## Cs2Li2CuGaSe4 [C222]
DFT (r2SCAN) results
net magnetization: 0.00 μB/atom

## La$_5$BiS$_9$ [Cmc2$_1$, no. 36]
r2SCAN+rVV10 results
net magnetization: 0.00 μB/atom

## TlReO$_4$ [Pbcn, no. 60]
r2SCAN+rVV10 results
ΔE$_f$: -1.63 eV/atom

## AlPS$_4$ [P2$_1$/c, no. 14]
DFT (r2SCAN) results
electronic contribution to the dielectric constant from r2SCAN: 4.04

## MgZnSe$_4$ [P2$_1$/c, no. 14]
DFT (r2SCAN) results
modulus of rigidity (G): 33 GPa
E-modulus: 84 GPa

## Mg$_2$ThO$_4$ [P4/nmm, no. 129], element: O, temperature: 1200, vacancies: 2
PET-MAD corrected by r2SCAN+U, by classical dynamics results
log₁₀ D*(O) (value or upper bound, 1200 K, 2% O vacancies, MD with a DFT-corrected MLIP): -7.34 cm²/s
log₁₀ of the 1200 K O ionic conductivity σ (O vacancy fraction 2%, may be an upper limit): -1.55 log₁₀ of S/cm
Arrhenius activation energy of oxygen diffusivity with 2% of oxygen sites unoccupied from MD simulations using a DFT-corrected machine-learning potential: 0.86 eV

## Zr$_5$PdGe$_2$(100) [Cmcm, no. 63]
DFT (r2SCAN) results
work function Φ: 4.50 eV

## Al$_2$GeO$_5$(31$\bar{1}$) [Cc, no. 9]
DFT (r2SCAN) results
remark: may be polar
E$_{surf}$: 1.66 J m⁻²

## Rb3LaIrO6 [R-3c], (11-20) surface
DFT (r2SCAN) results
E$_{surf}$: 0.33 J m⁻²

## Sc$_2$C [R$\bar{3}$m, no. 166]
r2SCAN+D4 results
bulk modulus: 88 GPa

## CeHfO$_4$ [I4$_1$/a, no. 88]
DFT (r2SCAN) results
density: 8.50 g/cc
signed distance to the hull of all other phases (positive above): 70 meV/atom
cohesive energy of the solid: 7.31 eV/atom

## RbCuZrS3 [Cmcm]
DFT (r2SCAN) results
net magnetization: 0.00 μB/atom

## InNHBr(010) [Pmn2$_1$, no. 31], against: water
band alignment (HSE06, as a correction to r2SCAN+rVV10) results
CBM energy above the H⁺/H₂ level at pH 7 (HSE06): -0.52 eV
OER driving force of photogenerated holes at pH 7 from HSE06: 1.91 eV
lesser of the available HER and OER overpotentials in neutral water at the HSE06 level: -0.52 eV

## Pt$_3$AgSn$_4$(10$\bar{1}$0) [P$\bar{3}$m1, no. 164]
DFT (r2SCAN) results
E$_{surf}$: 0.87 J m⁻²

## PbSn2O6 [P42/mnm]
hybrid DFT (HSE06) results
calculated lowest direct bandgap: 1.66 eV
calculated electronic band gap E$_g$ with SOC included: 1.69 eV

## ilmenite-type MgSnO$_3$
r2SCAN+rVV10 results
ΔE$_f$: -2.38 eV/atom

## CoZr$_4$(AsO$_4$)$_6$ [R$\bar{3}$, no. 148], gap: HSE06, wavelength: 589, thickness: 500
r2SCAN+U with independent particles and HSE06's gap, where absorption reaches 1 per μm results
remark: 0.89 eV above the gap
photon energy at α = 1 × 10⁴ cm⁻¹: 6.04 eV

## Hf$_2$CN [R$\bar{3}$m, no. 166]
DFT (r2SCAN) results
surface energy of the most stable facet and termination in the C-rich limit: 1.77 J m⁻²
C-rich-limit work function ϕ of the energetically favoured termination of the easiest-to-form face: 2.68 eV

## Hf$_4$V$_2$O$_{13}$ [C2/c, no. 15]
DFT (r2SCAN) results
cell volume per atom: 11.2 Å³/atom

## Hf$_3$Ta$_2$Si$_3$B [P6$_3$/mcm, no. 193]
DFT (r2SCAN) results
cell volume per atom: 15.7 Å³/atom

## WMoSe$_2$S$_2$ [P$\bar{6}$m2, no. 187], H interstitial
a hydrogen-like model (on r2SCAN+rVV10's band mass) results
remark: a hydrogen-like estimate
donor ionization energy ΔE$_D$ from the conduction band edge: 0.07 eV
deepest defect level measured from the nearest band edge: 0.07 eV

## CaMgS$_2$ [R$\bar{3}$m, no. 166]
hybrid DFT (HSE06) results
calculated band gap: 3.76 eV

## Pb2Ru2O7 [Fd-3m]
DFT (r2SCAN) results
bulk modulus: 146 GPa

## Cu12Cd6Sn5MoTe17Se6Br [P1]
r2SCAN+rVV10 results
remark: the magnetic order is undecided
net magnetization: 0.06 μB/atom